DFT results

a free-standing (100) film of 6 cation layers cut from polar orthorhombic (Pca21) HfO2, polar axis c, with 2 × (O replaced by NH) on each face per 25 Å² cell by one-shot HSE06 on r2SCAN+rVV10 orbitals and geometries (remark: not checked against measurements; sensitive to the arrangement of H; the k-mesh can miss a band edge) → ionisation energy (mean of both faces) 6.01 eV, electron affinity (mean of both faces) 1.58 eV, calculated band gap (counting any surface states) 4.4 eV
MoF6(ads) → MoF5(ads) + F(ads) on tetragonal MoSi2(112) (Si termination, Si precoverage 16.9 nm⁻²), surface cell area 1.24 nm² by optB88-vdW//rev-vdW-DF2 (remark: the same calculation in rev-vdW-DF2 missed its lab check on clean surfaces' barriers; the layer rearranges into a lower form than its reference; the layer has a lower arrangement that the search missed; the surface itself rearranges; counts from the reactant's rearranged layer; only an estimate, as no saddle converged; further bonds break past the saddle) → activation barrier from the adsorbed reactant 0.07 eV
H-passivated 4H-SiC(0001) with one H atom per top-layer Si, reaction Si-H* + HfCl4 → Si-Cl* + HfHCl3, supercell area 0.98 nm², p_gas = 10 Pa by transition-state theory on ωB97M-V//r2SCAN+rVV10 (remark: r2SCAN+rVV10 missed its lab check on sticking probabilities; on the hexagonally stacked one of this polytype's two terraces; other bonds change too) → log10 of the reverse rate constant in s⁻¹ (250 °C) 7.4
gaseous Si(SiMe3)F3, name: trifluoro(trimethylsilyl)silane by PBE0-D3(BJ)//ωB97X-D3(BJ) → vertical ionization energy 10.29 eV, adiabatic ionization energy 9.25 eV
OH-terminated amorphous TiO2 (4.1 OH nm⁻²), reaction O-[C3H9Si]* + MoO2Cl2 → O-MoOCl2(O[C3H9Si])* at a full inhibitor layer of (dimethylamino)trimethylsilane (bound by SiMe3(NMe2) + H* → SiC3H9* + C2H7N; 3.4 per nm²), 1.46 nm² supercell by r2SCAN+rVV10 (remark: one patch of a glass that a learned potential made) → Bader charge of the reacting Si atom at the transition state 3.00 e, Bader charge of the reacting Mo atom at the transition state 2.56 e
zirconium silicide Zr2Si (I4/mcm), no deviation from stoichiometry by RPBE + transition-state theory with r2SCAN vibrations (remark: the same calculation in r2SCAN missed its lab check on diffusion in compounds; a lower path may exist) → Arrhenius activation energy at 300 °C of the net-transport (not tracer) diffusivity of whole formula units (in the basal plane) 5.07 eV, log10 of the net-transport (not tracer) diffusivity of whole formula units in cm²/s at 100 °C (in the basal plane) -68.4, log10 of the net-transport (not tracer) diffusivity of whole formula units in cm²/s at 300 °C (in the basal plane) -44.5, log10 of the net-transport (not tracer) diffusivity of whole formula units in cm²/s at 400 °C (in the basal plane) -37.9
amorphous InGaZnO4 of low density (5.24 g/cm³), Ga atom (with a share of the trapped electrons; neighbours O at 1.90, 1.91 and 2.06 Å; nearest metal Zn at 2.42 Å; 3.3 Å from the defect) at interstitial H (charge -1; as a hydroxyl; nearest metals Ga at 2.5 Å, Ga at 2.7 Å, In at 2.7 Å, Ga at 3.3 Å and Zn at 3.3 Å) by r2SCAN ΔSCF (remark: not checked against measurements; a learned potential made the glass; metals trap two of the electrons, and in HSE06 such forms are almost never as stable as charge +1; includes a lasting rearrangement of the glass; without the cell's charged background, about 0.2 eV higher per unit of positive charge) → core-level Ga 2p binding-energy shift (relative to its element's mean in the defect-free film) -0.32 eV
Ge-H oxidation of Ge(GeH3)(OH)2-H (Ge cluster model) by H2O2(aq), single-step oxidation in 1 M etchant, 3 extra water molecules treated explicitly by LC-ωPBE-D3(BJ)/SMD//B3LYP-D4 (remark: this method missed its lab check) → Gibbs energy of the reactant complex relative to the separated reactants (25 °C) 19.9 kJ/mol, Gibbs energy of the transition state relative to the separated reactants (Ge-O forms, H-O forms, Ge-H breaks, O-O breaks and 4 H transfers, 25 °C) 188.0 kJ/mol, Gibbs energy of the product complex relative to the separated reactants (25 °C) -360.9 kJ/mol
zincblende GeSi, W(i) center, under the most favourable growth conditions for the dopant, Δμ_W = -0.93 eV relative to the elemental phase by r2SCAN with HSE06 band edges (remark: a lower state may be missing; not checked against measurements) → formation energy with Fermi level at valence band top (charge +1) 4.48 eV, formation energy with Fermi level at valence band top (charge 0) 4.81 eV, formation energy with Fermi level in mid gap 4.81 eV
gaseous Ta(NEtMe), name: (ethylmethylamido)tantalum by B2GP-PLYP-D3(BJ)//ωB97X-D3(BJ) (remark: not checked against measurements; spin-contaminated; a ground state's spin is unsure) → adiabatic ionization energy (the cation is rearranged) 6.39 eV
the reaction Al(C2H5)2* + TiCl4* → Al(C2H5)2Cl* + TiCl3* on Al-terminated γ-TiAl(110) by harmonic transition-state theory on optB88-vdW//rev-vdW-DF2 (remark: the same calculation in rev-vdW-DF2 missed its lab check on barriers; the program warned about an electronic state; a reactant or product has no intact minimum) → log10 of the backward rate constant in s⁻¹ (300 °C, per site at unit coverages) 10.3
amorphous 1:3:2 indium-gallium-zinc oxide, O atom (bonded to 2 Ga and 1 Zn; 2.91 Å from the defect) at an O vacancy holding one H (charge +1; as H on metal; the missing O was bonded to 1 In, 1 Ga and 2 Zn; nearest metals Ga at 1.8 Å, Zn at 1.9 Å, In at 2.4 Å, Zn at 2.6 Å and Ga at 3.6 Å) by HSE06 on r2SCAN geometries (remark: such values missed their lab check; a learned potential made the glass) → quadrupole coupling C_Q of ¹⁷O 4.90 MHz
CH3CH(CH3)NH2/Rh(111) adsorption system by detailed balance with unit sticking on RPBE//rev-vdW-DF2 (remark: the same calculation in rev-vdW-DF2 missed its lab check on binding energies) → log10 of the desorption rate constant in s⁻¹ (200 °C) 12.8, log10 of the desorption rate constant in s⁻¹ (300 °C) 13.4, log10 of the desorption rate constant in s⁻¹ (400 °C) 13.9
AlN(0001) with NH2 on three of every four top Al atoms and NH3 on the fourth, with adsorbed SiH4, associative (non-dissociative) adsorption at 1.00 nm⁻² by r2SCAN+rVV10 (remark: the slab has an unscreened polarization field) → shortest nonbonded distance from adsorbate Si to surface N 3.29 Å, largest change in Si-H bond length on adsorption 0.004 Å
wurtzite GaN (P63mc), Mn on Ga's site, charge 0, spin 2, about C3v symmetry, nucleus: N with 4 Ga at 1.94 to 1.95 Å, 4.92 Å from the atom with the most spin, mean of 6 alike by HSE06 → principal ¹⁴N hyperfine value (smallest in size) 0.46 MHz, principal ¹⁴N hyperfine value (middle in size) 0.46 MHz, principal ¹⁴N hyperfine value (largest in size) 0.78 MHz, core-polarization part of the isotropic ¹⁴N hyperfine coupling -0.06 MHz
gas-phase dissociative ionization e⁻ + MnMe(CO)2 → Mn(CO)2⁺ + CH3 + 2 e⁻ by B2GP-PLYP-D3(BJ)//ωB97X-D3(BJ) (remark: not checked against measurements; spin-contaminated) → thermochemical threshold energy at 0 K 8.28 eV
B–O bond breaking by OH⁻(aq) in the B(OH)F-OSi(OH)3 cluster model of borosilicate glass, 3 additional explicit waters, etchant concentration 1 mol/L, associative mechanism, alternative to the lowest-energy path located by LC-ωPBE-D3(BJ)/SMD//B3LYP-D4 (remark: this method missed its lab check) → Gibbs energy barrier at 25 °C (largest rise from the reactants or any minimum reached first) 76.9 kJ/mol
electron-attachment-induced fragmentation of an isolated Sn(O2CH)2 molecule into isomerized Sn(O2CH)⁻ and O2CH by ωB97M-V//ωB97X-D3(BJ) (remark: not checked against measurements) → thermochemical threshold energy at 0 K 3.38 eV
H-elimination step cyclo[CH2CH2CH2CH2CH2CH2CH2CH]* → cyclo[CH2CH2CH2CH2CH2CH2CHCH]* + H* on an Cu(111) slab by rev-vdW-DF2 (remark: this method missed its lab check) → activation barrier from the adsorbed reactant 0.55 eV
model 3 of the SiO2/Si(001) interface, Si atom (bonded to 1 O at 1.64 Å and 3 Si at 2.32 to 2.35 Å; 3.0 Å from the defect's centre; 2.4 Å into the Si from the interface) at a regular Si-Si bond with added H (charge 0; spin moment 1 μB; 0.5 Å into the Si from the interface) in a stack by HSE06 ΔSCF (remark: atoms' shifts narrowly missed their lab check; one small model of the interface; the mean of any spin-split line; the passivant doesn't stay bonded at the defect; the named bond stays whole, and another breaks; the frozen core made Si's shifts 12% too large in test molecules) → core-level Si 2p binding-energy shift (relative to the same atom without the defect) 0.03 eV
tetragonal P4mm PbTiO3(001) ferroelectric capacitor with Pd(001) electrodes under short-circuit boundary conditions, 17 cation planes thick, ending in TiO2, fcc Pd strained to fit the film, abrupt single-domain model, planes counted from the interface that the polarization points away from by r2SCAN+rVV10 (remark: not checked against measurements) → density of states at the Fermi level in cation plane 13 0.00062 per eV per cation, density of states at the Fermi level in cation plane 14 0.00050 per eV per cation, density of states at the Fermi level in cation plane 15 0.025 per eV per cation, density of states at the Fermi level in cation plane 16 0.022 per eV per cation, density of states at the Fermi level in cation plane 17 0.15 per eV per cation
2H-MoS2 (P63/mmc), N on S's site by HSE06 (remark: may be too deep; not checked against measurements) → transition level above valence band (0/-1) 0.34 eV, transition level below conduction band (0/-1) 1.11 eV
Te(iPr)2 adsorbed on hydroxylated α-Al2O3(0001), with 15.3 bridging OH per nm², associative (non-dissociative) adsorption at 0.73 nm⁻² by r2SCAN+rVV10 → shortest nonbonded distance from adsorbate Te to surface H 2.80 Å
amorphous 5:1:6 indium-gallium-zinc oxide, O atom (bonded to 1 In and 3 Zn; 3.63 Å from the defect) at an O vacancy (charge +2; the missing O was bonded to 2 In and 2 Zn; nearest metals In at 2.5 Å, Zn at 2.6 Å, Zn at 2.6 Å, Zn at 2.6 Å and In at 2.7 Å) by LAK on r2SCAN geometries (remark: such values missed their lab check; a learned potential made the glass) → quadrupole coupling C_Q of ¹⁷O -2.73 MHz